First-principles data

Within HSE06 hybrid DFT, tin on the indium site with added hydrogen near the interface of a-HfO2 on a-In2O3 (0.3 angstroms inside the In2O3 (amorphous) from interface 1) (remark: one site in one model; one charge is only metastable; the glass itself may hold the carrier; its depth differs with its charge; this method missed its lab check) is found to have a transition level above valence band of amorphous In2O3 (+2/0) of 2.98 eV.